Simulation summary

According to HSE06, VAu4 (C2/m) (+2% biaxial strain in the (100) plane) has an average volume per atom of 17 A^3/atom.
According to HSE06, BeCdHgS3 (#8) has a calculated band gap E_g of 2.1 eV.
At the PET-MAD-S 1.6 (machine-learned potential) level, Sn7Ge5C2 (#8) shows a Voigt–Reuss–Hill shear modulus of 28.79 GPa, an aggregate Young's modulus Y (VRH) of 74.28 GPa, an isotropic Poisson ratio (VRH) of 0.290, a polycrystalline longitudinal sound velocity of 4.074 km/s, an isotropic aggregate V_S of 2.215 km/s and a Debye temperature from elastic constants of 252.9 K.
At the HSE06 level, alpha-quartz germanium(IV) oxide (#152) (-0.75% uniaxial strain along [1-100]) shows a cell length a of 5.040 angstrom, a c lattice constant of 5.700 angstrom, a crystal density of 4.140 g cm⁻³, a mean nearest-neighbor separation of 1.735 angstrom, a shortest Ge–X distance (X in the first shell) of 1.735 angstrom and a longest Ge bond length in the first coordination shell of 1.741 angstrom. In the lab, unstrained GeO2 (hexagonal quartz-like, P3121) shows a density of 4.28 g/cm³. In the lab, unstrained GeO2 (quartz type, P3121) shows a = 4.972, c = 5.648 Å.